r2SCAN+rVV10 run on free-standing monolayer h-BN with one H-functionalized pore (six-atom ring vacancy, one H at each of the 6 rim sites) and a single H2 molecule on the sheet, at the transition state for permeation finished: enlargement of the opening, measured as the mean in-plane movement of the guest's nearest neighbours away from it = 0.07 angstrom, maximum atomic displacement Δr_max within the membrane = 1.16 angstrom, energy cost of deforming the sheet = 0.25 eV, total magnetic moment = 0.00 Bohr magnetons
r2SCAN+rVV10 run on single O2 molecule on a suspended graphene membrane with a nanopore left by one missing six-membered ring and 6 oxygen atoms replacing the rim carbons, at the transition state for permeation finished: enlargement of the opening, measured as the mean in-plane movement of the guest's nearest neighbours away from it = 0.01 angstrom, maximum atomic displacement Δr_max within the membrane = 0.01 angstrom, energy cost of deforming the sheet = 0.00 eV, total magnetic moment = 2 Bohr magnetons